When the gas-phase dissociation Pd(NH2)(hfac)⁻ → Pd(NH2) + hfac⁻ (hfac: hexafluoroacetylacetonato) is calculated with ωB97M-V//ωB97X-D3(BJ) (remark: not checked against measurements), the dissociation energy at 0 K is 1.53 eV. We ran PBEsol on HSE06 geometries on C on O's site next to Si on Zr's site in monoclinic ZrO2 (space group P21/c) (charge +3, spin 1/2, on the O site with 3 Zr at a mean 2.09 Å, about C1 symmetry, nucleus: O with 1 C at 1.37 Å and 2 Zr at 2.14 to 2.21 Å, 1.37 Å from the atom with the most spin) and found that its isotropic ¹⁷O hyperfine coupling a is -7.57 MHz, its axial ¹⁷O hyperfine coupling b (A∥ = a + 2b) is -12.3 MHz, its quadrupole coupling eQVzz/h of ¹⁷O is -6.93 MHz and its net spin on the atom (in its Voronoi cell) is 0.080 electrons.